Calculated properties

crystal	space group	case	theory	surface energy [J/m²]
LaAlSi<sub>2</sub>	P-3m1	(10-13) slab	r²SCAN	0.92
Mg<sub>2</sub>GeN<sub>2</sub>	P4<sub>2</sub>/mbc	(001) slab	r²SCAN	0.90
In<sub>3</sub>VO<sub>6</sub>	R-3	(21-34) slab	r²SCAN+U	1.25
W3GaAl3Ge2	C2	(201) surface	r²SCAN	1.92
LaPt<sub>2</sub>Al<sub>3</sub>	C2/m	(20-1) slab	r²SCAN	1.37
La<sub>2</sub>ScSi<sub>2</sub>	P4/mbm	(221) slab	r²SCAN+rVV10	1.33
LiMgRhGa	F-43m	(110) slab	r²SCAN	1.12
Lu3Tl	P63/mmc	(30-31) surface	r²SCAN	1.06
ScAgSn	P-62m	(11-20) surface	r²SCAN	1.16
Hf<sub>2</sub>Si	I4/mcm	(103) slab	PBEsol	2.57
W<sub>2</sub>FeB<sub>2</sub>	Immm	(110) slab	r²SCAN	3.43
LiAg15Ga16Se24S8	P1	(110) surface	r²SCAN	0.41
CeCu₄Ga	Cmmm	(041) surface plane	r²SCAN	1.38
Zn<sub>5</sub>Te<sub>4</sub>S	Imm2	(100) slab	r²SCAN+rVV10	0.43
Sc<sub>3</sub>IrSi<sub>3</sub>	Pnma	(001) slab	r²SCAN	1.59
SrCuScTe<sub>3</sub>	Cmcm	(001) slab	r²SCAN+rVV10	0.58